First-principles data

Q: What does PBEsol give for AgSb3O6 in P2/m?
A: The formation energy from the elements is -0.97 eV atom⁻¹.